Formula  Method  Net Bader charge on the adsorbate [e]  Work function change on adsorption (one adsorbate per 1.12 nm²) [eV]  Highest harmonic wavenumber of the adsorbate [cm-1]
C(CH)CHCHCHCHCH ring adsorbed on Mo(110)  rev-vdW-DF2  -1.59  -0.57  3078